Computed values

the oxygen vacancy after N addition in the near-interface region of Al2O3 (amorphous) on In2O3(001) (bixbyite) (5.2 Å from interface 1 on the amorphous Al2O3 side) was studied in HSE06 hybrid DFT (remark: one site in one model; the passivant doesn't stay bonded at the defect; this method missed its lab check), where its isotropic N-14 hyperfine coupling of the atom with the most spin (charge state +4) equals 13.7 MHz.